Q: What does SCAN give for Mg3PtAg2 (space group P4/mmm)?
A: The DOS near E_F (about ±0.2 eV) is 0.310 states/eV per atom.